Computed values

Crystal  Space group  System  Theory  Seebeck coefficient at 900 K (doping 1e+18 per cm³) [μV/K]  Seebeck coefficient at 900 K (doping 1e+19 per cm³) [μV/K]  Seebeck coefficient at 900 K (doping 1e+20 per cm³) [μV/K]  Seebeck coefficient at 900 K (doping 1e+21 per cm³) [μV/K]
Ba₂Zr₇O₁₆  R-3  electrons as charge carriers  HSE06 + SOC  -750  -552  -353  -156